CoNi2Pt3Cu6 in C2/m / PBEsol / ΔE_mix vs. R-3m CoPtCu2 and R-3m NiPtCu2: 6.495 meV/atom / Poisson's ratio from the Hill-averaged bulk and shear moduli: 0.326 / longitudinal wave speed cL in a polycrystal: 5.000 km/s / isotropic aggregate VS: 2.540 km/s / θD^el: 367.1 K